We ran PBE on a (110)-oriented surface of Rh [Fm-3m] (film thickness 8.0 Å) (remark: doubtful: it includes the strain energy of another functional's geometry) and found that its surface energy is 2.42 J/m^2.
When the (010) surface of Ta3Mo2 [Fmmm] (4.6 Å film) is calculated with EAM (force field), the surface energy is 2.04 J/m^2.
When the (001) surface of CuSe2 [Pnnm] (9.5 Å film) is calculated with PET-MAD-S 1.6 (machine-learned potential), the surface energy is 0.39 J/m^2.
When the (100) surface of LaRhSi3 [I4mm] (8.6 Å film) is calculated with PBEsol (remark: doubtful: it includes the strain energy of another functional's geometry), the surface energy is 1.38 J/m^2.